With HISS, we obtain for Os on Si's site in β-Si3N4 [P63/m] (net spin 2 μB at charge -4 and 1 μB at charge -5, in a metastable form at charge -4) (remark: one charge is never the lowest (negative U); an unsure charge correction; such values missed their lab check) an emission width at 0 K (electron capture at charge -4) of 0.53 eV and an emission width at 0 K (hole capture at charge -5) of 0.51 eV.
Calculations on Rh on Si's site in 4H-SiC [P63mc] (on the hexagonal site of Si, net spin 1 μB at charge 0 and 2 μB at charge -1) with HISS (remark: such values missed their lab check) yield an emission width at 0 K (electron capture at charge 0) of 0.39 eV and an emission width at 0 K (hole capture at charge -1) of 0.39 eV.
Calculations on a Mo_i center in silicon-I (net spin 1 μB at charge +1 and 0 μB at charge 0) with HSE06 (remark: such values missed their lab check) yield an emission width at 0 K (electron capture at charge +1) of 0.11 eV and an emission width at 0 K (hole capture at charge 0) of 0.11 eV.
With DD-r2SCAN, we obtain for a v_Ga center in beta-gallium(III) oxide (on the Ga site with 4 O neighbours at a mean 1.84 Å, net spin 1 μB at charge -2 and 0 μB at charge -3, in a metastable form at charge -2) (remark: one charge is never the lowest (negative U); such values missed their lab check) an emission width at 0 K (electron capture at charge -2) of 0.59 eV.
Calculations on a v_Ga center in wurtzite gallium nitride (net spin 2 μB at charge -1 and 1 μB at charge -2) with HSE06 (remark: such values missed their lab check) yield an emission width at 0 K (hole capture at charge -2) of 0.34 eV.
Calculations on a C_i center in monoclinic hafnia [P2_1/c] (net spin 1 μB at charge +1 and 0 μB at charge 0) with HSE06 (remark: the host also self-traps holes; such values missed their lab check) yield an emission width at 0 K (hole capture at charge 0) of 0.61 eV.
With HISS, we obtain for Ir on Al's site in alpha-Al2O3 [R-3c] (net spin 1 μB at charge +1 and 0 μB at charge 0) (remark: such values missed their lab check) an emission width at 0 K (electron capture at charge +1) of 0.74 eV and an emission width at 0 K (hole capture at charge 0) of 0.73 eV.
Calculations on Co on Si's site in zinc-blende SiGe [F-43m] (an ordered alloy, net spin 2 μB at charge -1 and 3 μB at charge -2) with HISS (remark: such values missed their lab check) yield an emission width at 0 K (electron capture at charge -1) of 0.12 eV.
Calculations on Fe on Si's site in α-quartz SiO2 [P3221] (net spin 4 μB at charge 0 and 5 μB at charge -1, in a metastable form at charge -1) with HISS (remark: such values missed their lab check) yield an emission width at 0 K (electron capture at charge 0) of 0.68 eV and an emission width at 0 K (hole capture at charge -1) of 0.59 eV.
Calculations on a Cr_Ga center in IGZO [P2/m] (with its cations ordered, net spin 1 μB at charge +2 and 2 μB at charge +1) with DD-r2SCAN (remark: such values missed their lab check) yield an emission width at 0 K (electron capture at charge +2) of 0.55 eV.